{"compound": "thermal ALD of RuAl on Al-terminated RuAl(100) from Ru(chd)(CO)3, then Al(CH3)3, then H2", "system": "doses: 10 Pa for 2 s then 100 Pa for 10 s then 100 Pa for 10 s, with 5 s purges, chd: 1,3-cyclohexadiene", "method": "a mean-field microkinetic model on rev-vdW-DF2 (worse than guessing on published processes)", "remark": "this model missed its lab check; growth from the precursor alone may be false; the model has no sink for the precursor's carbon, so any that stays limits growth; no growth of RuAl, with solid Al2O3 favoured; that may be false, as this functional puts deposition too far uphill; not yet steady", "net Al growth per cycle (300 °C) [atoms/nm²]": 0.034, "net Ru growth per cycle (300 °C) [atoms/nm²]": 0.00}